* TiO2/GeO2 superlattice (rutile phase, (101) stacking), alternating layers 1 and 3 cation planes thick, mechanically free: DFT-PBEsol (remark: not checked against measurements) total energy minus that of 0.25 rutile TiO2 and 0.75 rutile GeO2 combined 64.0 meV per formula unit